DFT results

Formula; Symmetry; experimental value; Theory; Result
NaSiBO4; No. 14; -; r2SCAN meta-GGA; "density 2.84 g cm⁻³; atomization energy per atom 6.02 eV atom⁻¹"
Lu2Ti2O5Se2; Cmmm; -; r2SCAN meta-GGA; "density 6.02 g cm⁻³; E_hull (compound itself excluded from the hull) 23 meV per atom; atomization energy per atom 6.43 eV atom⁻¹"
CaZrO3; R-3; CaZrO3 (perovskite type, Pnma): density 4.621 g/cm³ (X-ray cell volume); r2SCAN meta-GGA; "density 4.36 g cm⁻³; atomization energy per atom 6.84 eV atom⁻¹"
InSc8Se6S6; No. 164; -; r2SCAN meta-GGA; "density 3.58 g cm⁻³; E_hull (compound itself excluded from the hull) 75 meV per atom; atomization energy per atom 5.12 eV atom⁻¹; Fermi-level density of states 0.26 per eV per atom"